Computed values

Task: estimate the a fit to the RPA's screening (on r2SCAN's bands) result for Mo2Te3Se (P6_3/mmc, no. 194).
Answer: inverse screening length 1.30 Å⁻¹

Task: estimate the a fit to the RPA's screening (on r2SCAN's bands) result for C2SO4F4 (P21/c).
Answer: inverse screening length 1.41 Å⁻¹

Q: What does a fit to the RPA's screening (on r2SCAN's bands) give for ScGeSe3 (R-3)?
A: The inverse screening length is 1.22 Å⁻¹.

Q: What does a fit to the RPA's screening (on r2SCAN's bands) give for Ag(C5H5N)(SCN) (P2_12_12_1, no. 19)?
A: The inverse screening length is 1.26 Å⁻¹.

Q: What does a fit to the RPA's screening (on r2SCAN's bands) give for Ag3InF6 (P2_1/c, no. 14)?
A: The inverse screening length is 1.40 Å⁻¹.

Q: What does a fit to the RPA's screening (on r2SCAN's bands) give for Zn5Te4Se (P3m1)?
A: The inverse screening length is 1.17 Å⁻¹.

Q: What does a fit to the RPA's screening (on r2SCAN's bands) give for Ag2HgSiSe4 (I-42m, no. 121)?
A: The inverse screening length is 1.20 Å⁻¹.

Q: What does a fit to the RPA's screening (on r2SCAN's bands) give for Cu2B2Se3S (C2)?
A: The inverse screening length is 1.33 Å⁻¹.

Task: estimate the a fit to the RPA's screening (on r2SCAN's bands) result for Mg3HgSe4 (P-43m, no. 215).
Answer: inverse screening length 1.14 Å⁻¹

Task: estimate the a fit to the RPA's screening (on r2SCAN's bands) result for Cs3TaO4 (Pnma, no. 62).
Answer: inverse screening length 1.27 Å⁻¹

Task: estimate the a fit to the RPA's screening (on r2SCAN's bands) result for tetradymite-type Sb2Te2Se.
Answer: inverse screening length 1.17 Å⁻¹

Q: What does a fit to the RPA's screening (on r2SCAN's bands) give for Pb15Tm8SnSb8O48 (P1, no. 1)?
A: The inverse screening length is 1.35 Å⁻¹.